First-principles data

Crystal, Symmetry, Functional, Theoretical minimum direct energy gap [eV]
RbKMgH4, I4mm, r²SCAN-L, 4.061
Ga2PSb, I-42d, HSE06, 1.567